Calculated properties

## anatase titanium(IV) oxide (I41/amd, tetragonal), substitutional Ni impurity at the Ti site, charge +1, spin 1/2, about Cs symmetry, nucleus: Ti with 6 O at 1.81 to 2.17 Å, 2.17 Å from the atom with the most spin
PBEsol on HSE06 geometries results
remark: not checked against measurements; a lower, rearranged state exists
nuclear quadrupole coupling constant C_Q of ⁴⁷Ti: 28.5 MHz